First-principles data

At the r2SCAN on HSE06 geometries level, Co_Hf in monoclinic hafnium oxide (charge 0, spin 5/2, about C1 symmetry, nucleus: O with 3 Hf at 2.13 to 2.25 Å and 1 Co at 2.14 Å, 2.14 Å from the atom with the most spin) (remark: a lower, rearranged state exists; in a test radical the isotropic part was over 25% off the all-electron value) shows an isotropic hyperfine parameter a for ¹⁷O of -9.78 MHz and an A_dip(¹⁷O) (A∥ = A_iso + 2A_dip) of -2.71 MHz.
At the DD-PBE0 on HSE06 geometries level, F_O–F_i in quartz (silica) (space group No. 154) (charge -1, spin 1/2, about C1 symmetry, nucleus: O with 2 Si at 1.60 to 1.63 Å, 1.63 Å from the atom with the most spin) (remark: this charge is never the stable one) shows an isotropic hyperfine parameter a for ¹⁷O of -43.7 MHz, an A_dip(¹⁷O) (A∥ = A_iso + 2A_dip) of -4.39 MHz, an electric quadrupole interaction constant eQV_zz/h of O-17 of -5.45 MHz and a Voronoi spin population of the atom of 0.027 electrons.